Calculated properties

compound	space group	functional	result
Mg₄Ni₃Pd	R3̄m, No. 166	r2SCAN meta-GGA	reflectance at a wavelength of 450 nm 50 %; reflectance at a wavelength of 550 nm 54 %; reflectance at a wavelength of 633 nm 62 %; reflectance at a wavelength of 650 nm 63 %
FrMnP	P4/nmm, No. 129	HSE06 hybrid DFT	computed smallest valence-to-conduction band separation at the same k-point 1.24 eV; computed E_g (with SOC) 1.24 eV
TlYGa₂I₆	R3, No. 146	r²SCAN+rVV10	4p orbital population per Ga atom (occupied states) 1.1; 5p orbital population per I atom (occupied states) 5.2; iodine 5p band centre (filled states only, valence band top at zero) -2.53 eV
Zr2N	P-3m1	r2SCAN meta-GGA	resistivity–mean free path product along the worst axis 16.6 ×10⁻¹⁶ Ω m²; degree of spin polarization of the current -2 %